Calculated properties

Calculations on a Ga atom (neighbours O at 1.84, 1.85, 1.89 and 2.02 Å; nearest metal Zn at 2.78 Å; 2.25 Å from the defect) at an O vacancy with one H 4.1 Å away (charge 0; as H on metal; the missing O was bonded to 1 In and 2 Ga; the metals nearest to the vacant site are In at 1.7 Å, Ga at 2.3 Å, Zn at 2.3 Å, Zn at 3.8 Å and Ga at 3.8 Å) in amorphous InGaZnO4 of low density (4.75 g/cm³) with HSE06 on r2SCAN geometries (remark: not checked against measurements; a learned potential made the glass; this method's Ga and In couplings were 30 to 70% too small in two measured radicals; the isotropic part lacks core polarization; this form is never the stable one in HSE06) yield an isotropic ⁶⁹Ga hyperfine coupling of 36.9 MHz, a principal ⁶⁹Ga hyperfine value (smallest in size) of 20.4 MHz, a principal ⁶⁹Ga hyperfine value (middle in size) of 22.4 MHz and a principal ⁶⁹Ga hyperfine value (largest in size) of 67.7 MHz.

Calculations on a Ga atom (neighbours O at 1.83, 1.85 and 1.94 Å; nearest metal Zn at 2.84 Å; 1.85 Å from the defect) with the most spin in its sphere at an O vacancy (charge +1; the missing O was bonded to 2 Ga and 1 Zn; nearest metals Ga at 1.9 Å, Zn at 2.5 Å, Zn at 2.9 Å, Ga at 3.2 Å and Ga at 3.5 Å) in amorphous Ga-Zn oxide (Ga:Zn = 2:1) with HSE06 on r2SCAN geometries (remark: not checked against measurements; a learned potential made the glass; this method's Ga and In couplings were 30 to 70% too small in two measured radicals; the isotropic part lacks core polarization; this form is never the stable one in HSE06) yield an isotropic ⁶⁹Ga hyperfine coupling of 2857 MHz, a principal ⁶⁹Ga hyperfine value (smallest in size) of 2786 MHz, a principal ⁶⁹Ga hyperfine value (middle in size) of 2787 MHz and a principal ⁶⁹Ga hyperfine value (largest in size) of 3000 MHz.

Calculations on a Ga atom (neighbours O at 1.87, 1.90 and 1.90 Å; nearest metal Ga at 3.03 Å; 1.72 Å from the defect) with the most spin in its sphere at an O vacancy with one H 2.3 Å away (charge 0; as H on metal; the missing O was bonded to 1 In and 2 Ga; the metals nearest to the vacant site are Ga at 1.7 Å, Ga at 2.0 Å, In at 2.2 Å, Zn at 3.1 Å and Ga at 3.2 Å) in amorphous In-Ga-Zn oxide (In:Ga:Zn = 1:4:1) with r²SCAN (remark: not checked against measurements; a learned potential made the glass; this method's Ga and In couplings were 30 to 70% too small in two measured radicals; the isotropic part lacks core polarization; this form is never the stable one in HSE06) yield an isotropic ⁶⁹Ga hyperfine coupling of 3015 MHz, a principal ⁶⁹Ga hyperfine value (smallest in size) of 2940 MHz, a principal ⁶⁹Ga hyperfine value (middle in size) of 2942 MHz and a principal ⁶⁹Ga hyperfine value (largest in size) of 3163 MHz.

With r²SCAN, we obtain for a Ga atom (neighbours O at 1.85, 1.85, 1.93 and 1.96 Å; nearest metal In at 3.05 Å; 1.97 Å from the defect) at an O vacancy with one H 3.2 Å away (charge 0; as H on metal; the missing O was bonded to 1 In and 2 Ga; the metals nearest to the vacant site are In at 1.6 Å, Ga at 2.0 Å, Ga at 2.7 Å, Ga at 3.5 Å and In at 3.7 Å) in non-crystalline In-Ga oxide of metal composition In:Ga = 1:1 (remark: not checked against measurements; a learned potential made the glass; this method's Ga and In couplings were 30 to 70% too small in two measured radicals; the isotropic part lacks core polarization; this form is never the stable one in HSE06) an isotropic ⁶⁹Ga hyperfine coupling of 109 MHz, a principal ⁶⁹Ga hyperfine value (smallest in size) of 89.0 MHz, a principal ⁶⁹Ga hyperfine value (middle in size) of 93.0 MHz and a principal ⁶⁹Ga hyperfine value (largest in size) of 144 MHz.